Calculations on Ba2CaS3 [Immm] with LDA yield a computed minimum direct band gap of 2.227 eV.